Computed values

CdScS2Cl (P2/m) by DFT (PBE) (remark: doubtful) -> effective mass of electrons 0.30 m_0
ordered W0.5Mo0.5SSe (Cm), (100) plane strained biaxially by +0.75% by DFT-LDA (remark: doubtful) -> effective mass of electrons 1.04 m_0